Calculated properties

* InZn$_{2}$PN$_{4}$ (Pc, no. 7): r2SCAN+U, scaled to measurement Mn²⁺ luminescence energy from r2SCAN+U 2.25 eV
* (110) cadmium silicon phosphide chalcopyrite surface: DFT (r2SCAN) ionization potential (IP) 5.72 eV
* AgLa$_{8}$Ba$_{3}$F$_{32}$ (P1, no. 1): PBE0 (remark: the magnetic order is undecided) maximum local moment m$_{max}$ 0.63 μB, μ_0M_s 0.02 T
* Sc3CO2 (Immm), (103) surface: DFT (r2SCAN) vacuum work function 1.86 eV
* Ca$_{4}$N$_{2}$HI (R$\bar{3}$m, no. 166): r2SCAN+rVV10 incompressibility 56 GPa
* Al$_{3}$Mn$_{4}$Ti$_{2}$ (P$\bar{3}$m1, no. 164): DFT (r2SCAN) magnetization M 0.00 μB/atom
* OsY$_{2}$C$_{2}$ (Pnma, no. 62): DFT (r2SCAN) volume per atom 16.2 Å³ per atom
* ZrNi4Sn (F-43m): DFT (PBEsol) volume per atom 13.3 Å³ per atom